Crystal  Case  Functional  Remark  Hf 4f7/2 binding energy shift relative to the substrate peak [eV]
amorphous HfO2 with 6.7 F per nm²  surface Hf atom (bonded to 3 O and 3 F, and to O of the adsorbate; 2.7 Å below the adsorbate-free surface's top heavy atom) beside intact adsorbed H2O, coverage 0.84 per nm²  PBEsol ΔSCF on r2SCAN+rVV10 geometries  its lab check passed, but had no case like this; one small patch, and a learned potential made the glass; the surface is metastable, as it has a lower form; a bond of the surface opens; less sure for a transition metal in a compound  0.67